Relaxed structures from a DFT study of W on Zn's site in Zn2SnO4 (P4122)

They can include metastable forms and reference structures, such as a clean host or a free molecule. Learned potentials proposed many of the starting structures, and made any amorphous part.

A periodic cell (O160Sn40WZn79, charge +4), relaxed in r2SCAN with forces of up to 0.12 eV/Å left:
280
Lattice="6.133 12.266 -8.6148 6.133 12.266 8.6148 12.266 -6.133 -8.6148" pbc="T T T"
O 18.381 7.714 -15.325
Zn 16.882 6.106 -14.899
O 16.819 3.212 -13.005
O 16.815 9.306 -13.017
Sn 15.309 4.668 -12.877
O 13.835 6.061 -12.863
O 16.818 6.071 -12.92
O 19.96 9.334 -12.85
Zn 18.393 10.904 -12.891
O 13.855 9.322 -12.843
Zn 16.833 7.695 -11.781
Zn 13.654 0.033 -10.786
Sn 13.679 3.059 -10.751
O 15.184 4.54 -10.827
O 12.32 4.563 -10.823
Sn 13.699 9.19 -10.761
Sn 19.829 9.196 -10.759
O 12.331 10.697 -10.834
O 15.195 10.673 -10.85
O 18.45 10.688 -10.83
Zn 19.768 12.258 -10.764
O 12.313 1.551 -10.708
O 15.186 1.569 -10.682
Zn 13.631 6.125 -10.747
O 12.323 7.697 -10.714
O 15.185 7.702 -10.675
O 18.467 7.69 -10.715
O 18.453 13.817 -10.721
O 21.337 13.851 -10.685
Zn 10.699 4.579 -9.699
Zn 16.841 4.571 -9.674
Zn 10.733 10.658 -9.707
Zn 16.84 10.704 -9.684
O 13.835 0.044 -8.684
O 13.836 2.912 -8.687
O 13.834 6.186 -8.661
O 7.721 9.073 -8.698
O 13.84 9.051 -8.691
O 13.837 12.309 -8.67
O 19.957 12.317 -8.674
O 19.979 15.186 -8.703
W 12.266 -4.829 -8.614
Zn 12.261 1.387 -8.609
Sn 15.335 1.439 -8.61
O 10.706 6.186 -8.554
O 16.836 6.193 -8.563
Zn 12.273 7.499 -8.609
Zn 18.402 7.506 -8.613
Sn 9.215 7.554 -8.613
Sn 15.331 7.56 -8.605
O 10.673 12.3 -8.573
O 16.836 12.316 -8.558
Zn 12.312 13.625 -8.593
Zn 18.394 13.639 -8.613
Sn 15.34 13.69 -8.617
Sn 21.453 13.682 -8.615
O 10.691 0.047 -8.54
O 10.697 2.926 -8.532
O 10.688 9.061 -8.523
O 16.819 9.055 -8.534
O 7.55 12.399 -8.528
O 16.823 15.184 -8.531
Zn 19.95 10.699 -7.55
Zn 13.824 -1.456 -7.466
Zn 7.697 4.579 -7.538
Zn 13.82 4.569 -7.541
Zn 13.825 10.693 -7.541
Zn 19.923 16.79 -7.522
Zn 7.676 10.476 -7.356
O 9.421 -4.602 -6.579
O 9.314 13.857 -6.593
O 9.346 1.573 -6.546
O 12.21 1.56 -6.515
O 15.475 1.574 -6.538
Sn 10.84 3.074 -6.462
Zn 10.891 6.126 -6.457
Zn 17.024 6.126 -6.479
O 6.084 7.743 -6.522
O 9.331 7.728 -6.544
O 12.209 7.691 -6.51
O 15.482 7.704 -6.53
O 18.331 7.697 -6.513
Sn 4.671 9.193 -6.455
Sn 10.845 9.187 -6.453
Sn 16.966 9.203 -6.473
Zn 17.02 12.266 -6.465
O 12.187 13.832 -6.531
O 15.466 13.834 -6.545
O 18.336 13.828 -6.51
O 21.596 13.851 -6.545
Sn 16.955 15.326 -6.459
Sn 10.853 15.358 -6.451
Zn 17.011 18.39 -6.463
Sn 10.782 -3.003 -6.427
O 9.305 -1.594 -6.385
O 12.191 -1.588 -6.414
Zn 10.871 0.04 -6.436
O 6.075 4.58 -6.407
O 9.344 4.558 -6.376
O 12.218 4.566 -6.396
O 15.48 4.558 -6.377
O 9.335 10.693 -6.369
O 12.202 10.702 -6.405
O 15.473 10.681 -6.375
O 18.343 10.695 -6.399
O 5.997 10.771 -6.436
Zn 10.901 12.257 -6.446
O 12.212 16.844 -6.407
O 15.466 16.818 -6.38
O 18.332 16.828 -6.399
O 21.596 16.848 -6.37
Zn 7.696 1.564 -5.393
Zn 13.827 1.564 -5.385
Zn 7.697 7.672 -5.372
Zn 13.825 7.682 -5.398
Zn 13.828 13.833 -5.387
Zn 19.942 13.815 -5.382
Zn 7.841 13.82 -5.28
Zn 19.894 19.938 -5.335
O 10.69 -0.077 -4.369
O 4.545 3.198 -4.394
O 10.693 3.199 -4.391
O 16.841 3.222 -4.38
O 4.575 6.078 -4.366
O 10.709 6.071 -4.356
O 10.693 9.345 -4.386
O 16.833 9.34 -4.381
O 10.674 12.224 -4.375
O 10.662 15.46 -4.4
O 16.816 15.475 -4.391
O 10.7 18.338 -4.369
O 16.834 18.344 -4.371
Zn 6.132 -1.379 -4.31
Sn 9.177 -1.428 -4.287
O 7.689 -0.058 -4.255
O 13.825 -0.067 -4.266
Sn 9.207 4.693 -4.305
Sn 15.328 4.691 -4.321
Zn 6.15 4.754 -4.317
Zn 12.269 4.755 -4.309
O 7.709 6.071 -4.251
O 16.854 6.06 -4.333
Sn 9.203 10.825 -4.288
Sn 15.324 10.844 -4.318
Zn 6.114 10.852 -4.258
Zn 12.255 10.905 -4.308
Zn 18.398 10.905 -4.335
O 7.673 12.189 -4.28
O 13.822 12.209 -4.257
O 16.835 12.199 -4.346
Sn 9.2 16.973 -4.301
Zn 12.273 17.032 -4.301
Sn 15.328 16.972 -4.312
Zn 18.383 17.016 -4.299
O 7.709 3.199 -4.223
O 13.85 3.205 -4.22
O 13.854 6.085 -4.232
O 7.695 9.35 -4.234
O 13.863 9.327 -4.218
O 19.98 9.309 -4.213
O 19.97 12.189 -4.241
O 13.832 15.48 -4.23
O 19.972 15.453 -4.212
O 13.834 18.355 -4.245
Zn 4.641 1.552 -3.288
Zn 16.682 7.695 -3.342
Zn 10.702 1.561 -3.234
Zn 4.576 7.683 -3.219
Zn 10.708 7.685 -3.234
Zn 10.714 13.828 -3.212
Zn 16.834 13.84 -3.24
Zn 10.711 19.95 -3.245
Zn 16.85 19.949 -3.237
Zn 7.51 -0.002 -2.151
Sn 13.688 3.048 -2.158
Sn 7.57 3.06 -2.155
O 2.959 4.543 -2.232
O 9.063 4.544 -2.237
O 6.205 4.566 -2.224
O 12.332 4.561 -2.201
O 15.199 4.556 -2.239
Zn 7.526 6.132 -2.156
Zn 13.624 6.116 -2.165
Sn 13.676 9.228 -2.166
Sn 19.882 9.264 -2.188
O 6.191 10.69 -2.197
O 9.047 10.692 -2.235
O 12.319 10.719 -2.215
O 15.202 10.678 -2.239
O 18.469 10.675 -2.195
Zn 13.642 12.295 -2.165
Sn 13.697 15.349 -2.157
O 9.049 16.82 -2.242
O 15.19 16.833 -2.241
O 12.32 16.851 -2.213
Zn 13.643 18.409 -2.156
Sn 13.727 21.464 -2.157
O 6.168 1.566 -2.071
O 9.05 1.561 -2.074
O 6.192 7.692 -2.101
O 9.068 7.714 -2.076
O 12.345 7.699 -2.086
Sn 7.565 9.186 -2.149
Zn 7.504 12.253 -2.131
O 9.051 13.838 -2.085
O 12.325 13.848 -2.102
O 15.193 13.849 -2.072
O 12.318 20.01 -2.091
O 15.205 19.996 -2.065
O 2.846 1.536 -2.037
O 15.216 7.728 -2.023
O 18.415 7.715 -1.904
Zn 16.855 4.346 -1.25
Zn 4.631 4.635 -1.09
Zn 10.699 4.558 -1.08
Zn 10.697 10.717 -1.08
Zn 16.834 10.815 -1.145
Zn 10.705 16.848 -1.084
O 1.434 2.813 -0.077
O 7.702 2.911 -0.083
O 7.695 6.187 -0.058
O 16.982 6.266 -0.084
O 7.713 9.053 -0.083
O 13.863 9.12 -0.081
O 13.833 12.348 -0.071
O 7.71 15.186 -0.082
O 13.845 15.208 -0.087
O 13.834 18.468 -0.058
Sn 3.181 1.478 -0.014
O 10.693 6.178 0.049
O 13.86 6.167 -0.043
Zn 6.139 7.513 0.002
Zn 12.217 7.485 -0.028
Sn 9.193 7.558 -0.004
Sn 15.217 7.614 0.012
O 7.703 12.327 -0.049
O 10.71 12.331 0.043
Sn 9.206 13.697 -0.012
Zn 12.265 13.67 -0.006
Sn 15.332 13.72 -0.003
Zn 12.271 19.761 -0.002
O 4.536 2.983 0.078
O 4.567 6.2 0.068
O 16.965 8.946 0.079
O 4.555 9.058 0.085
O 10.699 9.051 0.065
O 10.686 15.201 0.072
O 10.702 18.465 0.06
O 10.679 21.335 0.087
Zn 7.698 4.571 1.067
Zn 7.689 10.701 1.06
Zn 13.779 10.779 1.074
O 6.083 7.71 2.104
O 9.354 7.708 2.065
O 12.235 7.694 2.062
Sn 4.703 9.198 2.149
Sn 10.847 9.191 2.131
Zn 10.895 12.274 2.136
O 9.355 13.845 2.058
O 12.21 13.839 2.098
Sn 10.841 15.342 2.139
O 3.192 4.54 2.236
Zn 4.773 6.152 2.16
O 6.076 10.701 2.199
O 9.347 10.678 2.212
O 12.201 10.705 2.215
O 9.334 16.818 2.23
Zn 10.906 18.411 2.152
Zn 7.703 7.683 3.219
Zn 7.706 13.832 3.157
O 10.699 9.329 4.209
O 10.692 12.202 4.249
Sn 9.219 10.807 4.261
Zn 6.153 10.867 4.26
O 7.714 12.213 4.304
Sn 9.22 16.974 4.282
O 7.714 9.352 4.392
Zn 7.642 12.249 6.282
O 9.065 10.723 6.369
O 6.267 10.775 6.439

A periodic cell (O160Sn40WZn79, charge +2, atomic moments summing to 1.9 μB), relaxed in r2SCAN:
280
Lattice="6.133 12.266 -8.6148 6.133 12.266 8.6148 12.266 -6.133 -8.6148" pbc="T T T"
O 18.368 7.738 -15.219
Zn 16.936 6.113 -15.008
O 16.822 3.215 -13.009
O 16.825 6.081 -12.969
O 16.811 9.327 -12.994
Sn 15.32 4.69 -12.907
O 13.83 6.071 -12.866
Zn 18.394 10.898 -12.909
O 13.849 9.337 -12.838
O 19.963 9.34 -12.847
Zn 16.832 7.684 -11.808
Zn 13.654 0.02 -10.779
Sn 13.694 3.064 -10.765
O 12.322 4.562 -10.824
O 15.191 4.551 -10.846
Zn 13.635 6.126 -10.759
Sn 13.699 9.192 -10.763
Sn 19.828 9.197 -10.766
O 12.33 10.695 -10.829
O 15.192 10.683 -10.845
O 18.453 10.694 -10.826
Zn 19.771 12.261 -10.767
O 12.322 1.558 -10.713
O 15.193 1.574 -10.686
O 12.323 7.696 -10.715
O 15.187 7.703 -10.679
O 18.46 7.694 -10.716
O 18.457 13.824 -10.719
O 21.329 13.843 -10.687
Zn 10.7 4.574 -9.699
Zn 16.841 4.576 -9.691
Zn 10.729 10.669 -9.701
Zn 16.841 10.705 -9.686
O 13.837 0.048 -8.676
O 13.84 2.918 -8.697
O 13.834 6.186 -8.666
O 7.717 9.067 -8.698
O 13.841 9.054 -8.694
O 13.84 12.317 -8.667
O 19.963 12.32 -8.671
O 19.977 15.183 -8.7
W 12.277 -4.719 -8.614
O 10.698 0.044 -8.554
Zn 12.265 1.378 -8.614
Sn 15.335 1.437 -8.614
O 10.702 6.185 -8.56
O 16.834 6.191 -8.56
Zn 12.27 7.5 -8.611
Zn 18.4 7.505 -8.613
Sn 9.205 7.556 -8.615
Sn 15.331 7.561 -8.607
O 10.713 12.296 -8.564
O 16.837 12.319 -8.558
O 7.652 12.363 -8.606
Zn 12.298 13.634 -8.599
Zn 18.399 13.638 -8.614
Sn 15.341 13.694 -8.619
Sn 21.463 13.69 -8.618
O 10.692 2.921 -8.535
O 10.69 9.053 -8.528
O 16.82 9.056 -8.529
O 16.823 15.19 -8.531
Zn 13.825 -1.514 -7.506
Zn 7.691 4.57 -7.546
Zn 13.822 4.569 -7.541
Zn 7.692 10.626 -7.481
Zn 13.825 10.698 -7.54
Zn 19.95 10.701 -7.548
Zn 19.931 16.802 -7.527
O 9.339 13.845 -6.562
O 9.359 -4.577 -6.543
Zn 10.889 0.016 -6.452
O 9.345 1.569 -6.549
O 12.209 1.562 -6.518
O 15.474 1.578 -6.544
Sn 10.834 3.068 -6.466
Zn 10.889 6.127 -6.461
Zn 17.022 6.131 -6.463
O 6.08 7.718 -6.52
O 9.339 7.716 -6.546
O 12.208 7.693 -6.512
O 15.478 7.705 -6.536
O 18.339 7.695 -6.511
Sn 4.693 9.2 -6.461
Sn 10.84 9.193 -6.458
Sn 16.968 9.197 -6.462
Zn 17.021 12.264 -6.462
O 12.202 13.832 -6.518
O 15.471 13.834 -6.546
O 18.337 13.829 -6.512
O 21.605 13.847 -6.546
Sn 10.844 15.343 -6.455
Sn 16.958 15.328 -6.459
Zn 17.013 18.393 -6.463
Sn 10.77 -3.035 -6.417
O 9.309 -1.581 -6.375
O 12.185 -1.593 -6.42
O 9.338 4.552 -6.381
O 12.211 4.563 -6.405
O 15.475 4.559 -6.373
O 6.043 10.739 -6.425
O 9.339 10.692 -6.381
O 12.209 10.696 -6.403
O 15.474 10.681 -6.373
O 18.342 10.696 -6.401
Zn 10.905 12.26 -6.442
O 12.207 16.839 -6.409
O 15.465 16.817 -6.379
O 18.331 16.828 -6.399
O 21.597 16.832 -6.378
Zn 7.695 1.56 -5.395
Zn 13.828 1.561 -5.389
Zn 7.698 7.682 -5.386
Zn 13.826 7.683 -5.392
Zn 13.832 13.821 -5.387
Zn 19.955 13.82 -5.391
Zn 19.921 19.956 -5.36
Zn 7.758 13.834 -5.342
O 10.696 -0.065 -4.367
O 4.55 3.205 -4.396
O 10.69 3.202 -4.396
O 16.832 3.215 -4.384
O 4.577 6.082 -4.37
O 10.703 6.071 -4.361
O 10.688 9.341 -4.39
O 16.832 9.335 -4.379
O 10.692 12.209 -4.363
O 10.676 15.469 -4.394
O 16.816 15.472 -4.39
O 10.698 18.339 -4.365
O 16.828 18.34 -4.366
Zn 6.128 -1.377 -4.307
Sn 9.185 -1.419 -4.287
O 7.688 -0.053 -4.251
O 13.825 -0.063 -4.265
Sn 9.202 4.696 -4.31
Sn 15.334 4.698 -4.307
Zn 6.143 4.755 -4.314
Zn 12.267 4.753 -4.311
O 7.704 6.073 -4.256
O 16.844 6.072 -4.339
Sn 9.197 10.83 -4.305
Sn 15.33 10.832 -4.31
Zn 6.128 10.882 -4.296
Zn 12.263 10.889 -4.305
Zn 18.399 10.897 -4.318
O 7.688 12.207 -4.273
O 13.831 12.202 -4.252
O 16.835 12.199 -4.35
Sn 9.197 16.97 -4.305
Zn 12.267 17.026 -4.304
Sn 15.326 16.966 -4.31
Zn 18.389 17.021 -4.303
O 7.71 3.2 -4.227
O 13.85 3.204 -4.223
O 13.84 6.075 -4.245
O 7.703 9.345 -4.234
O 13.853 9.329 -4.218
O 19.986 9.327 -4.231
O 19.968 12.2 -4.249
O 13.836 15.47 -4.227
O 19.976 15.462 -4.222
O 13.83 18.346 -4.25
Zn 4.604 1.559 -3.256
Zn 16.77 7.692 -3.263
Zn 10.71 1.565 -3.236
Zn 4.58 7.696 -3.234
Zn 10.706 7.689 -3.237
Zn 10.711 13.826 -3.227
Zn 16.84 13.832 -3.238
Zn 10.709 19.957 -3.238
Zn 16.842 19.951 -3.234
Sn 7.571 3.061 -2.157
Sn 13.696 3.058 -2.156
O 2.961 4.555 -2.241
O 6.202 4.565 -2.217
O 9.061 4.55 -2.24
O 12.324 4.558 -2.209
O 15.197 4.556 -2.23
Zn 7.515 6.134 -2.158
Zn 13.623 6.12 -2.163
Sn 7.563 9.196 -2.158
Sn 13.69 9.203 -2.156
Sn 19.895 9.237 -2.193
O 6.19 10.699 -2.212
O 9.052 10.693 -2.241
O 12.325 10.702 -2.207
O 15.202 10.672 -2.233
O 18.482 10.681 -2.195
Zn 13.641 12.273 -2.158
Sn 13.698 15.334 -2.156
O 9.052 16.82 -2.241
O 12.322 16.835 -2.211
O 15.189 16.823 -2.24
Zn 13.639 18.4 -2.155
Sn 13.704 21.466 -2.153
Zn 7.505 -0.001 -2.146
O 2.899 1.547 -2.065
O 6.181 1.567 -2.086
O 9.059 1.568 -2.075
O 6.19 7.697 -2.102
O 9.061 7.713 -2.074
O 12.327 7.697 -2.094
Zn 7.508 12.261 -2.148
O 9.054 13.842 -2.079
O 12.324 13.834 -2.102
O 15.194 13.839 -2.073
O 12.321 19.982 -2.097
O 15.195 19.987 -2.068
O 15.194 7.708 -2.046
O 18.419 7.747 -1.995
Zn 16.845 4.513 -1.114
Zn 4.615 4.605 -1.078
Zn 10.701 4.57 -1.083
Zn 10.699 10.713 -1.084
Zn 16.844 10.755 -1.116
Zn 10.703 16.843 -1.085
O 1.544 2.867 -0.08
O 7.709 2.918 -0.085
O 7.692 6.19 -0.058
O 7.707 9.058 -0.088
O 13.853 9.073 -0.076
O 7.7 12.324 -0.054
O 13.832 12.327 -0.062
O 7.708 15.187 -0.084
O 13.843 15.191 -0.086
O 13.831 18.46 -0.056
Sn 3.149 1.428 -0.007
O 13.812 6.162 -0.047
O 16.866 6.215 0.024
Zn 6.134 7.515 0
Zn 12.232 7.506 -0.015
Sn 15.257 7.549 0.014
Sn 9.192 7.563 -0.003
O 10.701 12.324 0.049
Zn 12.264 13.647 -0.005
Sn 9.202 13.697 -0.008
Sn 15.333 13.701 -0.005
Zn 12.268 19.769 -0.002
O 4.552 2.946 0.079
O 4.568 6.196 0.063
O 10.69 6.186 0.051
O 16.875 8.988 0.081
O 4.555 9.063 0.084
O 10.688 9.059 0.077
O 10.686 15.195 0.075
O 10.703 18.46 0.052
O 10.684 21.332 0.085
Zn 7.693 4.571 1.068
Zn 7.683 10.702 1.065
Zn 13.79 10.734 1.076
O 6.077 7.707 2.102
O 9.34 7.709 2.067
O 12.21 7.699 2.086
Sn 10.829 9.196 2.146
Zn 10.887 12.268 2.146
O 9.345 13.842 2.064
O 12.207 13.831 2.097
Sn 10.837 15.335 2.142
Zn 10.903 18.405 2.145
O 3.196 4.543 2.234
Zn 4.765 6.145 2.158
Sn 4.701 9.203 2.153
O 6.076 10.704 2.212
O 9.333 10.685 2.229
O 12.197 10.7 2.214
O 9.337 16.821 2.227
O 12.208 16.835 2.205
Zn 7.696 7.685 3.224
Zn 7.701 13.819 3.198
O 10.688 9.334 4.22
Sn 9.204 10.82 4.289
Zn 6.137 10.88 4.3
O 10.691 12.206 4.253
Sn 9.214 16.98 4.284
O 7.707 9.346 4.394
O 7.703 12.216 4.357
O 6.23 10.748 6.435
O 9.066 10.703 6.379
Zn 7.605 12.248 6.391

A periodic cell (O160Sn40WZn79, charge +3, atomic moments summing to 1 μB), relaxed in r2SCAN with forces of up to 0.14 eV/Å left:
280
Lattice="6.133 12.266 -8.6148 6.133 12.266 8.6148 12.266 -6.133 -8.6148" pbc="T T T"
O 18.394 7.731 -15.307
Zn 16.896 6.107 -14.954
O 16.821 3.216 -13.012
O 16.817 9.313 -13.015
Sn 15.315 4.68 -12.892
O 13.832 6.067 -12.866
O 16.822 6.078 -12.948
O 19.962 9.336 -12.851
Zn 18.394 10.897 -12.905
O 13.855 9.328 -12.841
Zn 16.835 7.69 -11.795
Zn 13.655 0.026 -10.781
Sn 13.69 3.063 -10.76
O 15.19 4.547 -10.838
O 12.32 4.561 -10.824
Zn 13.634 6.124 -10.754
Sn 13.701 9.19 -10.761
Sn 19.83 9.197 -10.763
O 12.333 10.694 -10.833
O 15.196 10.678 -10.849
O 18.451 10.689 -10.832
Zn 19.769 12.259 -10.768
O 12.32 1.555 -10.711
O 15.191 1.572 -10.686
O 12.324 7.696 -10.715
O 15.188 7.702 -10.679
O 18.464 7.692 -10.716
O 18.456 13.82 -10.721
O 21.33 13.845 -10.688
Zn 10.698 4.576 -9.699
Zn 16.842 4.574 -9.683
Zn 10.734 10.662 -9.703
Zn 16.842 10.704 -9.685
O 13.837 0.045 -8.681
O 13.838 2.916 -8.694
O 13.835 6.186 -8.664
O 7.719 9.072 -8.697
O 13.841 9.054 -8.693
O 13.839 12.313 -8.669
O 19.961 12.317 -8.674
O 19.977 15.183 -8.702
W 12.263 -4.761 -8.609
Zn 12.264 1.381 -8.612
Sn 15.336 1.438 -8.614
O 10.704 6.185 -8.558
O 16.836 6.192 -8.56
Zn 12.271 7.499 -8.61
Zn 18.4 7.506 -8.612
Sn 9.207 7.554 -8.613
Sn 15.331 7.561 -8.606
O 10.703 12.293 -8.567
O 16.838 12.316 -8.558
Zn 12.304 13.63 -8.596
Zn 18.397 13.637 -8.614
Sn 15.342 13.692 -8.62
Sn 21.46 13.685 -8.619
O 10.695 0.044 -8.548
O 10.695 2.921 -8.535
O 10.689 9.054 -8.526
O 16.821 9.055 -8.531
O 7.62 12.398 -8.528
O 16.824 15.187 -8.531
Zn 13.828 -1.491 -7.493
Zn 7.692 4.572 -7.544
Zn 13.822 4.569 -7.541
Zn 13.826 10.696 -7.541
Zn 19.95 10.7 -7.549
Zn 19.923 16.793 -7.524
Zn 7.681 10.587 -7.445
O 9.398 -4.598 -6.553
O 9.342 13.85 -6.565
O 9.346 1.568 -6.548
O 12.21 1.56 -6.518
O 15.475 1.576 -6.543
Sn 10.836 3.071 -6.465
Zn 10.889 6.126 -6.46
Zn 17.024 6.13 -6.467
O 6.08 7.732 -6.523
O 9.337 7.719 -6.546
O 12.208 7.693 -6.512
O 15.481 7.704 -6.533
O 18.337 7.696 -6.509
Sn 4.685 9.202 -6.464
Sn 10.841 9.192 -6.456
Sn 16.968 9.198 -6.466
Zn 17.023 12.264 -6.462
O 12.201 13.831 -6.522
O 15.47 13.831 -6.546
O 18.337 13.828 -6.511
O 21.602 13.852 -6.548
Sn 10.854 15.35 -6.453
Sn 16.956 15.326 -6.458
Zn 17.012 18.392 -6.463
Sn 10.765 -3.016 -6.434
O 9.301 -1.585 -6.382
O 12.187 -1.599 -6.427
Zn 10.884 0.026 -6.446
O 9.338 4.553 -6.38
O 12.214 4.564 -6.402
O 15.479 4.561 -6.374
O 9.335 10.692 -6.377
O 12.207 10.698 -6.404
O 15.475 10.68 -6.372
O 18.344 10.694 -6.397
O 6.013 10.767 -6.439
Zn 10.908 12.258 -6.439
O 12.212 16.844 -6.409
O 15.466 16.817 -6.379
O 18.33 16.828 -6.397
O 21.595 16.842 -6.377
Zn 7.695 1.561 -5.396
Zn 13.829 1.562 -5.389
Zn 7.698 7.679 -5.384
Zn 13.825 7.683 -5.396
Zn 13.833 13.826 -5.386
Zn 19.951 13.817 -5.389
Zn 19.915 19.948 -5.352
Zn 7.83 13.822 -5.296
O 10.695 -0.072 -4.371
O 4.545 3.201 -4.394
O 10.692 3.2 -4.396
O 16.839 3.219 -4.381
O 4.576 6.081 -4.37
O 10.705 6.07 -4.36
O 10.688 9.341 -4.388
O 16.834 9.336 -4.376
O 10.682 12.214 -4.365
O 10.673 15.466 -4.395
O 16.816 15.473 -4.389
O 10.699 18.34 -4.367
O 16.831 18.341 -4.367
Zn 6.13 -1.378 -4.308
Sn 9.183 -1.423 -4.288
O 7.689 -0.055 -4.253
O 13.823 -0.068 -4.27
Sn 9.203 4.694 -4.31
Sn 15.334 4.695 -4.313
Zn 6.146 4.755 -4.317
Zn 12.267 4.754 -4.311
O 7.705 6.073 -4.256
O 16.851 6.069 -4.329
Sn 9.197 10.824 -4.3
Sn 15.328 10.837 -4.312
Zn 6.12 10.868 -4.285
Zn 12.259 10.896 -4.307
Zn 18.4 10.897 -4.322
O 7.679 12.196 -4.278
O 13.827 12.205 -4.253
O 16.838 12.196 -4.345
Sn 9.2 16.972 -4.304
Zn 12.27 17.029 -4.302
Sn 15.325 16.968 -4.309
Zn 18.386 17.018 -4.301
O 7.707 3.199 -4.227
O 13.852 3.205 -4.224
O 13.846 6.079 -4.242
O 7.695 9.347 -4.236
O 13.854 9.33 -4.22
O 19.981 9.316 -4.214
O 19.968 12.194 -4.244
O 13.834 15.473 -4.227
O 19.975 15.457 -4.219
O 13.831 18.35 -4.247
Zn 4.615 1.555 -3.267
Zn 16.709 7.697 -3.302
Zn 10.707 1.563 -3.237
Zn 4.579 7.693 -3.231
Zn 10.703 7.685 -3.235
Zn 10.712 13.827 -3.22
Zn 16.838 13.835 -3.238
Zn 16.845 19.948 -3.233
Zn 10.709 19.955 -3.24
Sn 7.572 3.059 -2.157
Sn 13.692 3.055 -2.159
O 9.061 4.548 -2.24
O 2.966 4.551 -2.234
O 6.205 4.565 -2.223
O 12.326 4.56 -2.207
O 15.197 4.557 -2.234
Zn 7.52 6.133 -2.159
Zn 13.62 6.119 -2.166
Sn 7.561 9.192 -2.156
Sn 13.677 9.214 -2.162
Sn 19.901 9.252 -2.182
O 6.188 10.696 -2.209
O 9.048 10.692 -2.239
O 12.32 10.713 -2.21
O 15.201 10.672 -2.234
O 18.481 10.669 -2.186
Zn 13.642 12.284 -2.162
Sn 13.698 15.339 -2.155
O 9.051 16.82 -2.244
O 12.321 16.841 -2.211
O 15.188 16.827 -2.24
Zn 13.64 18.403 -2.155
Sn 13.712 21.467 -2.153
Zn 7.506 -0.001 -2.148
O 2.867 1.537 -2.056
O 6.174 1.567 -2.081
O 9.056 1.562 -2.076
O 6.189 7.694 -2.102
O 9.061 7.713 -2.073
O 12.33 7.697 -2.092
Zn 7.505 12.256 -2.14
O 9.052 13.839 -2.081
O 12.324 13.84 -2.102
O 15.194 13.842 -2.073
O 12.32 19.994 -2.094
O 15.197 19.992 -2.066
O 15.189 7.718 -2.044
O 18.403 7.734 -1.914
Zn 16.849 4.463 -1.165
Zn 4.629 4.616 -1.082
Zn 10.699 4.565 -1.082
Zn 10.696 10.714 -1.082
Zn 16.84 10.778 -1.126
Zn 10.704 16.845 -1.085
O 1.51 2.834 -0.074
O 7.706 2.915 -0.085
O 7.693 6.188 -0.059
O 16.91 6.264 -0.08
O 7.708 9.056 -0.088
O 13.85 9.089 -0.077
O 7.7 12.325 -0.052
O 13.831 12.337 -0.068
O 7.708 15.186 -0.083
O 13.843 15.196 -0.085
O 13.829 18.464 -0.056
Sn 3.166 1.438 -0.006
O 13.828 6.159 -0.045
Zn 6.136 7.513 0.001
Zn 12.224 7.496 -0.021
Sn 9.192 7.562 -0.002
Sn 15.233 7.572 0.011
O 10.703 12.326 0.048
Sn 9.203 13.698 -0.009
Zn 12.261 13.656 -0.006
Sn 15.332 13.708 -0.005
Zn 12.268 19.768 -0.003
O 4.545 2.957 0.078
O 4.568 6.197 0.065
O 10.69 6.182 0.051
O 16.887 8.968 0.076
O 4.556 9.061 0.085
O 10.693 9.056 0.074
O 10.684 15.198 0.074
O 10.703 18.462 0.054
O 10.679 21.338 0.082
Zn 7.698 4.571 1.067
Zn 7.684 10.701 1.063
Zn 13.78 10.757 1.07
O 6.081 7.709 2.103
O 9.346 7.707 2.067
O 12.222 7.698 2.077
Sn 10.833 9.194 2.143
Zn 10.888 12.269 2.143
O 9.347 13.843 2.064
O 12.206 13.833 2.098
Sn 10.837 15.337 2.14
Zn 10.904 18.408 2.146
O 3.195 4.539 2.233
Zn 4.769 6.148 2.159
Sn 4.702 9.202 2.152
O 6.077 10.704 2.21
O 9.337 10.683 2.222
O 12.198 10.701 2.215
O 9.333 16.819 2.231
O 12.206 16.839 2.206
Zn 7.7 7.684 3.222
Zn 7.702 13.823 3.187
O 10.694 9.33 4.219
Sn 9.211 10.812 4.277
Zn 6.145 10.874 4.289
O 7.708 12.215 4.341
O 10.691 12.204 4.253
Sn 9.216 16.978 4.286
O 7.71 9.348 4.395
O 9.067 10.713 6.378
O 6.252 10.767 6.443
Zn 7.628 12.242 6.35
